Computed values

Compound; Symmetry; Case; Functional; Remark; Theoretical minimum vertical band gap [eV]; experimental value
CaZrO3; R3c; (11-20) surface, 11.3 Å thick layer; HSEsol; -; 5.269; -
kaolinite H4Al2Si2O9; -; 2D sheet, 1 ML; TASK; doubtful: the cell, or its vacuum, may be too small for this result; 6.000; -
Pb4S3Se; Pmmn; (100) surface, 10.5 Å thick layer; HSE06; -; 0.432; -
SnGeO4; I41md; (100) surface, 9.8 Å film; HISS; -; 3.563; -
BiSb2GaTe6; Cm; 2D sheet, 1 ML; HSE06+D3; -; 0.903; -
SrMgGe; Pnma; (100) surface, 7.8 Å film; HISS; -; 0.310; -
CdHg2Zn2Se5; Imm2; -; r2SCAN; -; 0.354; -
Li2TeF6; P-31m; (10-10) surface, 13.1 Å thick layer; HSE06; -; 5.577; -
MgAg2GeTe4; I-42m; (100) surface, 15.8 Å film; HSE06; -; 0.786; -
LaSeO3F; P21/m; (010) surface, 14.7 Å thick layer; r2SCAN; doubtful: the cells may differ in a second way, such as a distortion that only some of them made, so their differences needn't come from the stated change; 4.540; -
tetragonal AgTaO3; -; (101) surface, 4.8 Å thick layer; HSE06; doubtful: the cells may differ in a second way, such as a distortion that only some of them made, so their differences needn't come from the stated change; 3.670; -
ZnBi2O6; P-31m; (11-20) surface, 10.9 Å film; HSE06; -; 2.055; bulk ZnBi2O6 (P42/mnm): optical gap 1.7 eV (diffuse reflectance)